The reaction Ta(NMe2)5 → Ta(NMe2)4* + NMe2* (with one of the surface's OH pulled off it and onto the Ta, so that the unit has no bond to the surface; Ta(NMe2)5 = pentakis(dimethylamido)tantalum) on a-HfO₂ slab with 6.7 surface OH per nm² (supercell area 1.19 nm², p_gas = 10 Pa) was studied in transition-state theory on r2SCAN+rVV10 (remark: this method missed its lab check on sticking probabilities; a lower, reacted state exists; a product has no bond to the surface, and might desorb; crowded by its periodic images; one patch of a glass that a learned potential made; the product can fall back, so it assumes a further step that takes 1 s; with estimated vibrations), where its base-10 logarithm of the per-site net rate in s⁻¹ at 150 °C, assuming no competing reactions equals -5.4, its base-10 logarithm of the per-site net rate in s⁻¹ at 250 °C, assuming no competing reactions equals -7.5, its base-10 logarithm of the per-site net rate in s⁻¹ at 350 °C, assuming no competing reactions equals -8.9 and its base-10 logarithm of the per-site net rate in s⁻¹ at 450 °C, assuming no competing reactions equals -9.9.
Within transition-state theory on optB88-vdW//r2SCAN+rVV10, the reaction MoCl5 → MoCl4* + Cl* at a full inhibitor layer of CF3C2H4SH (bound by CF3C2H4SH + OH* → C3H4SF3* + H2O; 2.7 per nm²), less one molecule per cell, on amorphous Al2O3 with 7.2 OH per nm² (1.11 nm² cell, gas at 10 Pa) (remark: not checked against measurements; a product has no bond to the surface, and might desorb; from a constrained structure, not a true saddle; one patch of a glass that a learned potential made; other bonds change too; the product can fall back, so it assumes a further step that takes 1 s; the slab has a lower form; with estimated vibrations) is found to have a base-10 logarithm of the per-site net rate in s⁻¹ at 250 °C, assuming no competing reactions of -1.2, a base-10 logarithm of the per-site net rate in s⁻¹ at 400 °C, assuming no competing reactions of 1.1 and a base-10 logarithm of the per-site net rate in s⁻¹ at 550 °C, assuming no competing reactions of -0.4.
The reaction O-H* + AlCl3 → O-AlCl2* + HCl at a full inhibitor layer of (dimethylamino)trimethylsilane (bound by SiMe3(NMe2) + H* → SiC3H9* + C2H7N; 0.7 per nm²) on methylated amorphous SiO2 (a model of SiOCH), with 2.8 Si-CH3 and 1.4 OH per nm² (1.45 nm² cell, gas at 10 Pa) was studied in transition-state theory on rev-vdW-DF2//r2SCAN+rVV10 (remark: not checked against measurements; from a constrained structure, not a true saddle; one patch of a glass that a learned potential made; the slab may have a lower form; with estimated vibrations), where its base-10 logarithm of the per-site net rate in s⁻¹ at 150 °C, assuming no competing reactions equals -8.2, its base-10 logarithm of the per-site net rate in s⁻¹ at 250 °C, assuming no competing reactions equals -6.7 and its base-10 logarithm of the per-site net rate in s⁻¹ at 350 °C, assuming no competing reactions equals -5.6.
Within transition-state theory on rev-vdW-DF2//r2SCAN+rVV10, the reaction WCl5 → WCl4* + Cl* at a full inhibitor layer of bis(dimethylamino)dimethylsilane (bound by SiMe2(NMe2)2 → SiC4H12N* + C2H6N*; 1.3 per nm²) on clean W(110) (supercell area 1.48 nm², p_gas = 10 Pa) (remark: not checked against measurements; from a constrained structure, not a true saddle; the adsorbed precursor is ionized, so this holds only at about one per cell; the rate leaves out the wait in a deeper state, so may be far too fast; the top may be a constrained point on the way into the layer; with estimated vibrations) is found to have a base-10 logarithm of the per-site net rate in s⁻¹ at 250 °C, assuming no competing reactions of 4.1, a base-10 logarithm of the per-site net rate in s⁻¹ at 400 °C, assuming no competing reactions of 4.0 and a base-10 logarithm of the per-site net rate in s⁻¹ at 550 °C, assuming no competing reactions of 3.7.
Within transition-state theory on ωB97M-V//r2SCAN+rVV10, the reaction Si-H* + HfCl4 → Si-Cl* + HfHCl3 at a full inhibitor layer of butylphosphonic acid (bound by BuPO3H2 + H* → PC4H10O3* + H2; 5.1 per nm²) on 2×1-reconstructed Si(100) with both atoms of each dimer terminated by one H apiece (supercell area 1.18 nm², p_gas = 10 Pa) (remark: not checked against measurements; no saddle was found; the products lie above the transition state; with estimated vibrations) is found to have a base-10 logarithm of the per-site net rate in s⁻¹ at 150 °C, assuming no competing reactions of -23.0, a base-10 logarithm of the per-site net rate in s⁻¹ at 250 °C, assuming no competing reactions of -17.7 and a base-10 logarithm of the per-site net rate in s⁻¹ at 350 °C, assuming no competing reactions of -14.1.
The reaction Mo(PhEt)2 → C16H19Mo* + H* (by C-H scission, on the surface's metal atoms; Mo(PhEt)2 = bis(ethylbenzene)molybdenum) at a full inhibitor layer of aniline (bound by aniline → C6H6N* + ½ H2; 4.5 per nm²), less one molecule per cell, on bare TiN(100) (1.78 nm² cell, gas at 10 Pa) was studied in transition-state theory on optB88-vdW//r2SCAN+rVV10 (remark: not checked against measurements; a structure isn't fully relaxed; assumes that the H is carried off; other bonds change too; with estimated vibrations), where its base-10 logarithm of the per-site net rate in s⁻¹ at 150 °C, assuming no competing reactions equals -8.7, its base-10 logarithm of the per-site net rate in s⁻¹ at 250 °C, assuming no competing reactions equals -7.4 and its base-10 logarithm of the per-site net rate in s⁻¹ at 350 °C, assuming no competing reactions equals -6.5.
Within transition-state theory on rev-vdW-DF2//r2SCAN+rVV10, the reaction [C6H5N]H* + Ru(EtCp)2 → [C6H5N]Ru(EtCp)* + EtCpH (Ru(EtCp)2 = bis(ethylcyclopentadienyl)ruthenium) at a full inhibitor layer of aniline (bound by aniline → C6H6N* + ½ H2; 2.6 per nm²) on clean Mo(110) (supercell area 1.54 nm², p_gas = 10 Pa) (remark: not checked against measurements; with estimated vibrations) is found to have a base-10 logarithm of the per-site net rate in s⁻¹ at 150 °C, assuming no competing reactions of -32.4, a base-10 logarithm of the per-site net rate in s⁻¹ at 250 °C, assuming no competing reactions of -26.5 and a base-10 logarithm of the per-site net rate in s⁻¹ at 350 °C, assuming no competing reactions of -22.5.
Within transition-state theory on rev-vdW-DF2//r2SCAN+rVV10, the reaction Hf(NMe2)4 → Hf(NMe2)3* + NMe2* (Hf(NMe2)4 = tetrakis(dimethylamido)hafnium) at a full inhibitor layer of butylphosphonic acid (bound by BuPO3H2 → PC4H10O3* + ½ H2; 5.4 per nm²) on bare Cu(111) (1.48 nm² cell, gas at 10 Pa) (remark: not checked against measurements; a surface atom is drawn up, over an unknown barrier; from a constrained structure, not a true saddle; its electronic state is in doubt; the final products' energy is unknown; with estimated vibrations) is found to have a base-10 logarithm of the per-site net rate in s⁻¹ at 150 °C, assuming no competing reactions of -46.9, a base-10 logarithm of the per-site net rate in s⁻¹ at 250 °C, assuming no competing reactions of -39.0 and a base-10 logarithm of the per-site net rate in s⁻¹ at 350 °C, assuming no competing reactions of -33.6.
Within transition-state theory on r2SCAN+rVV10, the reaction Zr(NMe2)4 → Zr(NMe2)3* + NMe2* (Zr(NMe2)4 = tetrakis(dimethylamido)zirconium) on clean Ru(0001) (supercell area 1.01 nm², p_gas = 10 Pa) (remark: this method missed its lab check on sticking probabilities; crowded by its periodic images; the product can fall back, so it assumes a further step that takes 1 s; with estimated vibrations) is found to have a base-10 logarithm of the per-site net rate in s⁻¹ at 150 °C, assuming no competing reactions of 0.7, a base-10 logarithm of the per-site net rate in s⁻¹ at 250 °C, assuming no competing reactions of 0.5, a base-10 logarithm of the per-site net rate in s⁻¹ at 350 °C, assuming no competing reactions of 0.4 and a base-10 logarithm of the per-site net rate in s⁻¹ at 450 °C, assuming no competing reactions of 0.3.
Within transition-state theory on optB88-vdW//r2SCAN+rVV10, the reaction Si-H* + SiMe3(NMe2) → Si-NMe2* + SiHMe3 (SiMe3(NMe2) = (dimethylamino)trimethylsilane) on Si0.5Ge0.5(100)-(2×1), with one H on each dimer atom (1.22 nm² cell, gas at 10 Pa) (remark: r2SCAN+rVV10 missed its lab check on sticking probabilities; one random arrangement of the alloy; with estimated vibrations) is found to have a base-10 logarithm of the per-site net rate in s⁻¹ at 150 °C, assuming no competing reactions of -11.9, a base-10 logarithm of the per-site net rate in s⁻¹ at 250 °C, assuming no competing reactions of -10.0, a base-10 logarithm of the per-site net rate in s⁻¹ at 350 °C, assuming no competing reactions of -8.7 and a base-10 logarithm of the per-site net rate in s⁻¹ at 450 °C, assuming no competing reactions of -7.7.
The reaction MoOCl4 → MoOCl3* + Cl* on Cu2O(100) with 5.6 bridging OH per nm² (a model of copper's native oxide) (1.43 nm² cell, gas at 10 Pa) was studied in transition-state theory on r2SCAN+rVV10 (remark: this method missed its lab check on sticking probabilities; a spin crossing wasn't calculated; an electron probably moves on adsorption; the product can fall back, so it assumes a further step that takes 1 s), where its base-10 logarithm of the per-site net rate in s⁻¹ at 150 °C, assuming no competing reactions equals -5.8, its base-10 logarithm of the per-site net rate in s⁻¹ at 250 °C, assuming no competing reactions equals -4.7, its base-10 logarithm of the per-site net rate in s⁻¹ at 350 °C, assuming no competing reactions equals -3.9 and its base-10 logarithm of the per-site net rate in s⁻¹ at 450 °C, assuming no competing reactions equals -3.3.
Within transition-state theory on r2SCAN+rVV10, the reaction Mo(PhEt)2 → Mo(PhEt)* + PhEt (Mo(PhEt)2 = bis(ethylbenzene)molybdenum) at a full inhibitor layer of acetylacetone (enol) (bound by Hacac + NH2* → C5H7O2* + NH3; 3.4 per nm²), less one molecule per cell, on a-Si₃N₄ slab terminated by NH₂ (4.3 nm⁻²) and NH (4.3 nm⁻²) (supercell area 1.16 nm², p_gas = 10 Pa) (remark: not checked against measurements; crowded by its periodic images; from a constrained structure, not a true saddle; its edge-sharing tetrahedra may be unusually reactive; one patch of a glass that a learned potential made; the slab has a lower form; the true top may be higher; with estimated vibrations) is found to have a base-10 logarithm of the per-site net rate in s⁻¹ at 150 °C, assuming no competing reactions of -34.9, a base-10 logarithm of the per-site net rate in s⁻¹ at 250 °C, assuming no competing reactions of -28.9 and a base-10 logarithm of the per-site net rate in s⁻¹ at 350 °C, assuming no competing reactions of -24.8.
Within transition-state theory on rev-vdW-DF2//r2SCAN+rVV10, the reaction C6H17N2Si* + H2O → SiMe2(NMe2)2 + OH* at a full inhibitor layer of bis(dimethylamino)dimethylsilane (bound by SiMe2(NMe2)2 → SiC6H17N2* + ½ H2; 0.7 per nm²) on clean Co(0001) (supercell area 1.47 nm², p_gas = 10 Pa) (remark: r2SCAN+rVV10 missed its lab check on layers' densities and losses) is found to have a base-10 logarithm of the per-site net rate in s⁻¹ at 150 °C, assuming no competing reactions of -6.3, a base-10 logarithm of the per-site net rate in s⁻¹ at 250 °C, assuming no competing reactions of -4.9, a base-10 logarithm of the per-site net rate in s⁻¹ at 350 °C, assuming no competing reactions of -4.0 and a base-10 logarithm of the per-site net rate in s⁻¹ at 450 °C, assuming no competing reactions of -3.3.
The reaction O-H* + Hf(NMe2)4 → O-Hf(NMe2)3* + HNMe2 (Hf(NMe2)4 = tetrakis(dimethylamido)hafnium) at a full inhibitor layer of acetylacetone (enol) (bound by Hacac + OH* → C5H7O2* + H2O; 2.0 per nm²), less one molecule per cell, on amorphous TiO2 with 4.1 OH per nm² (1.46 nm² cell, gas at 10 Pa) was studied in transition-state theory on rev-vdW-DF2//r2SCAN+rVV10 (remark: not checked against measurements; one patch of a glass that a learned potential made; with estimated vibrations), where its base-10 logarithm of the per-site net rate in s⁻¹ at 150 °C, assuming no competing reactions equals 2.8, its base-10 logarithm of the per-site net rate in s⁻¹ at 250 °C, assuming no competing reactions equals 0.9 and its base-10 logarithm of the per-site net rate in s⁻¹ at 350 °C, assuming no competing reactions equals -0.3.
The reaction Si-H* + Hf(NMe2)4 → Si-NMe2* + HfH(NMe2)3 (Hf(NMe2)4 = tetrakis(dimethylamido)hafnium) on H/4H-SiC(0001) (one H on every first-layer Si) (supercell area 0.98 nm², p_gas = 10 Pa) was studied in transition-state theory on rev-vdW-DF2//r2SCAN+rVV10 (remark: this method missed its lab check on sticking probabilities; on the hexagonally stacked one of this polytype's two terraces; with estimated vibrations), where its base-10 logarithm of the per-site net rate in s⁻¹ at 150 °C, assuming no competing reactions equals -24.0, its base-10 logarithm of the per-site net rate in s⁻¹ at 250 °C, assuming no competing reactions equals -20.4, its base-10 logarithm of the per-site net rate in s⁻¹ at 350 °C, assuming no competing reactions equals -18.0 and its base-10 logarithm of the per-site net rate in s⁻¹ at 450 °C, assuming no competing reactions equals -16.2.
Within transition-state theory on optB88-vdW//r2SCAN+rVV10, the reaction O-H* + HfCl4 → O-HfCl3* + HCl at a full inhibitor layer of aniline (bound by aniline + OH* → C6H6N* + H2O; 4.3 per nm²), less one molecule per cell, on a-InGaZnO₄ slab with 6.9 surface OH per nm² (supercell area 1.16 nm², p_gas = 10 Pa) (remark: not checked against measurements; from a constrained structure, not a true saddle; one patch of a glass that a learned potential made; the slab has a lower form; with estimated vibrations) is found to have a base-10 logarithm of the per-site net rate in s⁻¹ at 150 °C, assuming no competing reactions of 2.1, a base-10 logarithm of the per-site net rate in s⁻¹ at 250 °C, assuming no competing reactions of 2.0 and a base-10 logarithm of the per-site net rate in s⁻¹ at 350 °C, assuming no competing reactions of 1.4.
The reaction [C4H9S]* + Hf(NMe2)4 → NMe2* + [C4H9S]Hf(NMe2)3 (Hf(NMe2)4 = tetrakis(dimethylamido)hafnium) at a full inhibitor layer of butanethiol (bound by BuSH + OH* → C4H9S* + H2O; 4.1 per nm²), less one molecule per cell, on a-MoO₃ surface (4.1 OH nm⁻²) representing the native oxide of molybdenum (supercell area 1.46 nm², p_gas = 10 Pa) was studied in transition-state theory on rev-vdW-DF2//r2SCAN+rVV10 (remark: not checked against measurements; in the adsorbed product the ligand only bridges to the surface; no saddle was found; one patch of a glass that a learned potential made; the products lie above the transition state; with estimated vibrations), where its base-10 logarithm of the per-site net rate in s⁻¹ at 150 °C, assuming no competing reactions equals -6.1, its base-10 logarithm of the per-site net rate in s⁻¹ at 250 °C, assuming no competing reactions equals -4.6 and its base-10 logarithm of the per-site net rate in s⁻¹ at 350 °C, assuming no competing reactions equals -4.1.
The reaction BuSH → SBu* + H* (by S-H scission; BuSH = butanethiol) on amorphous WO₃ with 4.1 × 10¹⁴ OH/cm² (model of W native oxide) (supercell area 1.46 nm², p_gas = 10 Pa) was studied in transition-state theory on r2SCAN+rVV10 (remark: this method missed its lab check on sticking probabilities; one patch of a glass that a learned potential made; the product can fall back, so it assumes a further step that takes 1 s; with estimated vibrations), where its base-10 logarithm of the per-site net rate in s⁻¹ at 150 °C, assuming no competing reactions equals -9.7, its base-10 logarithm of the per-site net rate in s⁻¹ at 250 °C, assuming no competing reactions equals -10.4, its base-10 logarithm of the per-site net rate in s⁻¹ at 350 °C, assuming no competing reactions equals -10.9 and its base-10 logarithm of the per-site net rate in s⁻¹ at 450 °C, assuming no competing reactions equals -11.2.